Simulation summary

* nickel carbodiimide (NiCN2) in No. 194, T = 600 K: r2SCAN meta-GGA lattice thermal conductivity along the a axis within a single 100 nm grain 6.0 W/(m K), phonon thermal conductivity in the b direction inside one 100 nm grain 6.0 W/(m K), κL ∥ c (within one 100 nm grain) 6.7 W/(m K)
* alpha-BaZr(PO4)2 in No. 12, valence-band holes: HSE06 with spin–orbit coupling maximum power factor per unit relaxation time (PF/τ) at room temperature 15 ×10¹⁰ W/(m K² s), maximum power factor per unit relaxation time (PF/τ) at 600 K 25 ×10¹⁰ W/(m K² s), maximum power factor per unit relaxation time (PF/τ) at 900 K 29 ×10¹⁰ W/(m K² s)
* barium gallium oxide (Ba2Ga2O5) in No. 74: r2SCAN meta-GGA axial strain εa (%) at a volume strain of 1% 0.30, axial strain εb (%) at a volume strain of 1% 0.40, percent expansion of the c axis for 1% volume expansion 0.29
* I-copper tungsten selenide, valence-band holes: r2SCAN with spin–orbit coupling (remark: The undoped crystal's own electrons and holes change the coefficient by 10 μV/K or more up to 10¹⁸ per cm³ at 900 K, and the second set's often at heavier doping and lower temperature too. Those values hang on the gap, and on giving electrons and holes the same relaxation time. r2SCAN usually makes a gap too narrow. HSE06 gives these bands a gap of 1.89 eV) Seebeck coefficient at 600 K and a carrier concentration of 1e+18 cm⁻³ 691 μV/K, Seebeck coefficient at 600 K and a carrier concentration of 1e+19 cm⁻³ 493 μV/K, Seebeck coefficient at 600 K and a carrier concentration of 1e+20 cm⁻³ 299 μV/K, Seebeck coefficient at 600 K and a carrier concentration of 1e+21 cm⁻³ 123 μV/K
* barium indium oxide (Ba4In6O13) in No. 45: r2SCAN meta-GGA pressure dependence ∂νi/∂P of the highest-frequency vibration 10.4 cm-1/GPa, Grüneisen parameter of the highest-frequency mode 1.63, lowest mode Grüneisen parameter γi, excluding modes below 50 cm-1 0.2, volumetric elastic modulus 114 GPa
* Ba2GeTe2S2 in No. 11: r2SCAN with spin–orbit coupling (remark: The undoped crystal's own electrons and holes change the coefficient by 10 μV/K or more up to 10¹⁸ per cm³ at 900 K, and the second set's often at heavier doping and lower temperature too. Those values hang on the gap, and on giving electrons and holes the same relaxation time. r2SCAN usually makes a gap too narrow. HSE06 gives these bands a gap of 1.49 eV) undoped thermopower S at 600 K with relaxation time inversely proportional to the DOS -14 μV/K, undoped thermopower S at 900 K with relaxation time inversely proportional to the DOS -70 μV/K
* yttrium cobalt silicide (YCoSi2) in No. 63: r2SCAN meta-GGA RMS atomic displacement (Y, a axis, 298 K) 0.071 Å, RMS atomic displacement (Y, b axis, 298 K) 0.073 Å, u_rms of Y along c at 298 K 0.072 Å, RMS atomic displacement (Co, a axis, 298 K) 0.080 Å, RMS atomic displacement (Co, b axis, 298 K) 0.075 Å, u_rms of Co along c at 298 K 0.076 Å
* barium lanthanum scandium sulfide (Ba3LaScS6) in No. 167, negative charge carriers (e⁻): r2SCAN with spin–orbit coupling Seebeck coefficient at 900 K and a carrier concentration of 1e+18 cm⁻³ -722 μV/K, Seebeck coefficient at 900 K and a carrier concentration of 1e+19 cm⁻³ -524 μV/K, Seebeck coefficient at 900 K and a carrier concentration of 1e+20 cm⁻³ -324 μV/K, Seebeck coefficient at 900 K and a carrier concentration of 1e+21 cm⁻³ -110 μV/K
* Rb2Zr3OF12 in R-3m, at 600 K: r2SCAN meta-GGA third-order force as a percentage of the second-order force for classical thermal displacements 22, four-phonon share of heat-carrying phonon scattering in per cent 18, percentage of lattice thermal conductivity from wave-like tunnelling 58
* aluminogermanate sodalite Na4Al3Ge3O12Br, T = 600 K: r2SCAN meta-GGA third-order force as a percentage of the second-order force for classical thermal displacements 23, four-phonon share of heat-carrying phonon scattering in per cent 20, percentage of lattice thermal conductivity from wave-like tunnelling 29
* TcH3C2O2Cl2 in No. 2: r2SCAN+rVV10 axial strain εa (%) at a volume strain of 1% 0.15, axial strain εb (%) at a volume strain of 1% 0.45, percent expansion of the c axis for 1% volume expansion 0.50
* tricopper silicide (Cu3Si) in No. 139, Cu 2p core-level photoemission, reference: copper, in space group 225: r2SCAN meta-GGA core-electron binding energy (CEBE) measured from the Fermi level 933.57 eV, XPS binding energy shift 0.87 eV, initial-state core-level shift 0.86 eV, relaxation contribution to the binding energy shift 0.01 eV
* zirconium palladium germanide (ZrPdGe) in No. 62, negative charge carriers (e⁻): HSE06 with spin–orbit coupling Seebeck coefficient at 600 K and a carrier concentration of 1e+18 cm⁻³ -18 μV/K, Seebeck coefficient at 600 K and a carrier concentration of 1e+19 cm⁻³ -20 μV/K, Seebeck coefficient at 600 K and a carrier concentration of 1e+20 cm⁻³ -35 μV/K, Seebeck coefficient at 600 K and a carrier concentration of 1e+21 cm⁻³ -48 μV/K
* CuInGa4Se8 in P-42m: r2SCAN meta-GGA ⟨ε_static⟩ 11.1, average polar optical phonon (POP) energy 27 meV, average phonon energy ⟨ħω⟩ 19 meV
* Cs2NaAsO4 in No. 11, negative charge carriers (e⁻): r2SCAN with spin–orbit coupling maximum power factor per unit relaxation time (PF/τ) at room temperature 2.7 ×10¹⁰ W/(m K² s), maximum power factor per unit relaxation time (PF/τ) at 600 K 7.3 ×10¹⁰ W/(m K² s), maximum power factor per unit relaxation time (PF/τ) at 900 K 13 ×10¹⁰ W/(m K² s)
* ordered Cd0.5Zn0.5Te in No. 115, Cd 3d5/2 core-level photoemission: HSE06 hybrid DFT core-level-to-VBM binding energy difference 402.24 eV
* lead titanium oxide (Pb3TiO5) in No. 4: r2SCAN meta-GGA (remark: signs depend on the cell's orientation) second-order nonlinear coefficient d22 -6.94 pm/V, second-order nonlinear coefficient d23 4.25 pm/V, second-order nonlinear coefficient d16 2.86 pm/V, second-order nonlinear coefficient d14 1.04 pm/V
* ZnC2S2O6F6 in R-3: r2SCAN and r2SCAN+rVV10 electronic contribution to the dielectric constant 2.26, ε_ionic 1.67, refractive index n 1.50, birefringence magnitude 0.025, optical reflectivity at photon energies below Eg 0.040, electronic polarizability 14.8 Å³ per formula unit
* K3PO4 in Pnma: r2SCAN meta-GGA one-dimensional rms displacement of K atoms at 298 K 0.130 Å, one-dimensional rms displacement of P atoms at 298 K 0.093 Å, one-dimensional rms displacement of O atoms at 298 K 0.136 Å
* KNdTe2 in R-3m, at 300 K: r2SCAN+rVV10 κ_lat (a axis) 3.4 W/(m K), lattice contribution to the b-axis thermal conductivity 3.4 W/(m K), lattice thermal conductivity along the c axis 1.8 W/(m K)
* NaAlSi2O6 jadeite, negative charge carriers (e⁻): r2SCAN with spin–orbit coupling Seebeck coefficient at 900 K and a carrier concentration of 1e+18 cm⁻³ -531 μV/K, Seebeck coefficient at 900 K and a carrier concentration of 1e+19 cm⁻³ -335 μV/K, Seebeck coefficient at 900 K and a carrier concentration of 1e+20 cm⁻³ -153 μV/K
* ordered Sr0.75Ca0.25O in No. 65, Sr 3d core-level photoemission, reference: strontium, in space group 225: r2SCAN meta-GGA core-level-to-VBM binding energy difference 130.80 eV, XPS binding energy shift -3.40 eV, initial-state core-level shift -5.04 eV, relaxation contribution to the binding energy shift 1.64 eV
* MnP-type zirconium monotelluride in No. 62, T = 600 K: r2SCAN meta-GGA ω at 50% κph accumulation 62 cm^-1, ω at 90% κph accumulation 124 cm^-1
* lanthanum copper sulfide (LaCuS2) in No. 14, valence-band holes: HSE06 with spin–orbit coupling Seebeck coefficient at 900 K and a carrier concentration of 1e+18 cm⁻³ 630 μV/K, Seebeck coefficient at 900 K and a carrier concentration of 1e+19 cm⁻³ 433 μV/K, Seebeck coefficient at 900 K and a carrier concentration of 1e+20 cm⁻³ 247 μV/K, Seebeck coefficient at 900 K and a carrier concentration of 1e+21 cm⁻³ 112 μV/K
* ZnSnAsP in No. 24: HSE06 with spin–orbit coupling S (undoped, 600 K) -627 μV/K, S (undoped, 900 K) -378 μV/K
* tin telluride (Sn3Te4) in No. 166: r2SCAN+rVV10 axial strain εa (%) at a volume strain of 1% 0.25, percent expansion of the c axis for 1% volume expansion 0.49
* Ga3O3(PO4) in No. 160: r2SCAN meta-GGA pressure dependence ∂νi/∂P of the highest-frequency vibration 4.8 cm-1/GPa, Grüneisen parameter of the highest-frequency mode 0.72, lowest mode Grüneisen parameter γi, excluding modes below 50 cm-1 -5.9, volumetric elastic modulus 172 GPa
* CuZnSnO4 in Imma, at 600 K: r2SCAN meta-GGA lattice thermal conductivity along the a axis within a single 100 nm grain 5.2 W/(m K), phonon thermal conductivity in the b direction inside one 100 nm grain 7.0 W/(m K), κL ∥ c (within one 100 nm grain) 3.9 W/(m K)
* BaMgAsF in No. 129, valence-band holes: HSE06 with spin–orbit coupling Seebeck coefficient at 900 K and a carrier concentration of 1e+18 cm⁻³ 710 μV/K, Seebeck coefficient at 900 K and a carrier concentration of 1e+19 cm⁻³ 512 μV/K, Seebeck coefficient at 900 K and a carrier concentration of 1e+20 cm⁻³ 317 μV/K, Seebeck coefficient at 900 K and a carrier concentration of 1e+21 cm⁻³ 141 μV/K
* Ca6P3N in R-3, at 300 K: r2SCAN+rVV10 median mean free path of heat-carrying phonons 48 nm, κ-weighted median phonon speed 2.9 km s⁻¹, median relaxation time τ of the heat carriers 16 ps
* SrTiO3 in P21/m: r2SCAN meta-GGA temperature derivative of the valence band maximum energy at room temperature without thermal expansion 0.51 meV/K, fixed-lattice zero-point renormalisation of the valence band edge 337 meV, fixed-lattice ΔE_VBM(300 K) 423 meV
* BaSrTi2O6 in I4mm: r2SCAN meta-GGA (remark: has imaginary modes; without LO-TO splitting) highest Γ-point phonon frequency 803 cm^-1